Simulation summary

Within DFT-PBE, HfTiN₂ (No. 123) is found to have a lowest zone-center optical phonon frequency (negative if imaginary) of 200.1 cm^-1.

InAlN2 (P3m1) (+1% biaxial strain in the (0001) plane, other dimensions held) was studied in DFT-PBEsol, where its lowest zone-center optical phonon frequency (negative if imaginary) equals 145.0 cm^-1.

InGaS₃ (No. 161) (+1.5% (0001) biaxial strain) was studied in SevenNet-l3i5+D3(BJ) (machine-learned potential), where its lowest zone-center optical phonon frequency (negative if imaginary) equals 48.03 cm^-1.

SnSi7 (P-43m) (+1% biaxial strain in the (001) plane) was studied in DFT-PBE, where its lowest zone-center optical phonon frequency (negative if imaginary) equals 98.09 cm^-1.

Within revPBE, hexagonal sodium antimonide (No. 194) is found to have a lowest zone-center optical phonon frequency (negative if imaginary) of 49.52 cm^-1.

PbSnSe₂ (No. 25) was studied in CHGNet 0.3.0 (machine-learned potential) (remark: doubtful), where its lowest zone-center optical phonon frequency (negative if imaginary) equals 19.97 cm^-1.

La₄Se₃ (No. 166) was studied in PET-OMat-S (machine-learned potential), where its lowest zone-center optical phonon frequency (negative if imaginary) equals 46.71 cm^-1.

Within DFT (LDA), TeMoO6 (P4/mbm) is found to have a lowest zone-center optical phonon frequency (negative if imaginary) of -319.0 cm^-1.

In₂Ga₃As₅ (No. 119) (under uniaxial strain of +1.5% in the [110] direction) was studied in MACE-MPA-0 (machine-learned potential), where its lowest zone-center optical phonon frequency (negative if imaginary) equals 48.09 cm^-1.

La₂ReO₅ (No. 85) was studied in MACE-MPA-0 (machine-learned potential), where its lowest zone-center optical phonon frequency (negative if imaginary) equals 62.85 cm^-1.

Within DFT-PBE, B2 MgAu (No. 221) ((111) plane strained biaxially by +3%, remaining dimensions unchanged) is found to have a lowest zone-center optical phonon frequency (negative if imaginary) of 151.4 cm^-1.

Within DFT-PBEsol, Na₃OCl (No. 221) (+1% (111) biaxial strain) is found to have a lowest zone-center optical phonon frequency (negative if imaginary) of 67.48 cm^-1, a mean high-frequency relative permittivity of 2.935, a direction-averaged n(0) of 1.713 and a birefringence (n_e − n_o) of -0.001.

Within DFT-r2SCAN, SrAuAs (P63/mmc) is found to have a lowest zone-center optical phonon frequency (negative if imaginary) of 51.88 cm^-1.

Within DFT-r2SCAN, manganese diboride (No. 191) (-3.6% (11-20) biaxial strain) (remark: not the ground state; doubtful) is found to have a lowest zone-center optical phonon frequency (negative if imaginary) of 341.0 cm^-1.

CdTeMoO₆ (No. 113) (+2% (001) biaxial strain) was studied in PBE+D3(BJ), where its lowest zone-center optical phonon frequency (negative if imaginary) equals 36.82 cm^-1.

Within PET-OMat-S (machine-learned potential), PbHgSTe (No. 156) is found to have a lowest zone-center optical phonon frequency (negative if imaginary) of 10.93 cm^-1.